Computed values

bare Ru(0001), reaction Ru(EtCp)2 → C14H17Ru* + H* (by C-H scission; Ru(EtCp)2 = bis(ethylcyclopentadienyl)ruthenium) at a full inhibitor layer of 1,3-diisopropylimidazol-2-ylidene (bound by IiPr → C9H15N2* + ½ H2; 1.9 per nm²), 1.57 nm² cell by rev-vdW-DF2//r2SCAN+rVV10 (remark: not checked against measurements) => transition-state energy relative to the separated reactants 0.85 eV, activation energy from the adsorbed state 1.42 eV, shift of the transition-state energy by the inhibitor, inhibited less uninhibited surface, each at its best site 2.68 eV, reaction energy from the separated reactants to the adsorbed products 0.36 eV
clean copper (111) surface, reaction Ru(tmm)(CO)3 → Ru(CO)3* + tmm* (Ru(tmm)(CO)3 = tricarbonyl(trimethylenemethane)ruthenium) at a full inhibitor layer of p-toluidine (bound by toluidine → C7H8N* + ½ H2; 4.0 per nm²), less one molecule per cell,, 1.48 nm² cell by r2SCAN+rVV10 (remark: not checked against measurements; from a constrained structure, not a true saddle; the inhibitors move aside, over an unknown barrier; the top may be a constrained point on the way into the layer) => transition-state energy relative to the separated reactants 0.08 eV, activation energy from the adsorbed state 0.71 eV, shift of the transition-state energy by the inhibitor, inhibited less uninhibited surface, each at its best site 0.61 eV
amorphous HfO₂ with 6.7 OH per 100 Å² of surface, reaction O-H* + HfCl4 → O-HfCl3* + HCl at a full inhibitor layer of FC6H4NH2 (bound by FC6H4NH2 + OH* → C6H5NF* + H2O; 3.3 per nm²), less one molecule per cell,, 1.19 nm² cell by rev-vdW-DF2//r2SCAN+rVV10 (remark: not checked against measurements; one patch of a glass that a learned potential made) => transition-state energy relative to the separated reactants -0.73 eV, activation energy from the adsorbed state 1.61 eV, shift of the transition-state energy by the inhibitor, inhibited less uninhibited surface, each at its best site 0.59 eV, reaction energy from the separated reactants to the adsorbed products -1.06 eV, ΔEr for non-interacting reactants going to non-interacting products -1.02 eV
amorphous SiO₂ with 4.1 OH per 100 Å² of surface, reaction OH* + Si(OH)(OtBu)3 → C12H27O4Si* + H2O (Si(OH)(OtBu)3 = tris(tert-butoxy)(hydroxy)silane) at a full inhibitor layer of (dimethylamino)trimethylsilane (bound by SiMe3(NMe2) + H* → SiC3H9* + C2H7N; 2.8 per nm²), 1.45 nm² cell by ωB97M-V//r2SCAN+rVV10 (remark: not checked against measurements; one patch of a glass that a learned potential made; the slab has a lower form) => transition-state energy relative to the separated reactants 1.78 eV, activation energy from the adsorbed state 2.61 eV, shift of the transition-state energy by the inhibitor, inhibited less uninhibited surface, each at its best site 1.83 eV, ΔEr for non-interacting reactants going to non-interacting products 1.45 eV